intermetallic Mo₃Ni₂ in C2/m, #12, at the lattice parameters of Fe₃Ni₂ by GGA-PBEsol (remark: without LO-TO splitting) -> highest zone-center phonon 403 cm⁻¹
intermetallic Rh₂Al₂Sn in P3̄m1, #164 by PET-OMat-S (machine-learned potential) (remark: without LO-TO splitting) -> highest zone-center phonon 322 cm⁻¹
intermetallic NiPd₅Ag₂ in P2/m, #10 by r²SCAN (remark: without LO-TO splitting) -> highest zone-center phonon 230 cm⁻¹
RbAlGeBr6 in P312 by r²SCAN (remark: without LO-TO splitting) -> highest zone-center phonon 290 cm⁻¹
GaBiO₄ (gallium bismuth oxide) in Cmmm, #65, +6.75% [100]/[001] shear strain by r²SCAN (remark: doubtful: differences from other cells or methods may come from unequal k-meshes, smearings or other settings; without LO-TO splitting) -> highest zone-center phonon 709 cm⁻¹
LaCoH6 in R-3m, -1% biaxial strain in the (0001) plane by GGA-PBEsol (remark: without LO-TO splitting) -> highest zone-center phonon 1932 cm⁻¹
beryllium peroxide in Pa3̄, #205 by r²SCAN (remark: without LO-TO splitting) -> highest zone-center phonon 964 cm⁻¹
Pt2AuAl in P4/mmm, on the lattice of Pt2CuAl by r²SCAN (remark: without LO-TO splitting) -> highest zone-center phonon 261 cm⁻¹
intermetallic MgHfPtZn in F4̄3m, #216, at 10 GPa by r²SCAN (remark: without LO-TO splitting) -> highest zone-center phonon 301 cm⁻¹
AuInTe₄ (gold indium telluride) in C2/m, #12 by GGA-PBEsol (remark: without LO-TO splitting) -> highest zone-center phonon 157 cm⁻¹
Ba₃Mg₄O₇ (barium magnesium oxide) in Immm, #71 by GGA-PBEsol (remark: without LO-TO splitting) -> highest zone-center phonon 615 cm⁻¹
B₅P₃Sb₂ in R3m, #160, +2% equibiaxial strain in (0001) by GGA-PBEsol (remark: without LO-TO splitting) -> highest zone-center phonon 778 cm⁻¹
Zr₄InC₂S in P6̄m2, #187 by GGA-PBEsol (remark: without LO-TO splitting) -> highest zone-center phonon 582 cm⁻¹
intermetallic V₄Mo in R3̄m, #166 by AM05 (remark: without LO-TO splitting) -> highest zone-center phonon 272 cm⁻¹
ordered RuCuZn₁.₅Cd₀.₅ in Fmmm, #69, +2% (001) biaxial strain, out-of-plane dimension fixed by r²SCAN (remark: without LO-TO splitting) -> highest zone-center phonon 266 cm⁻¹
InAgSSe in R3̄m, #166, at the lattice parameters of YAgSSe by r²SCAN (remark: without LO-TO splitting) -> highest zone-center phonon 238 cm⁻¹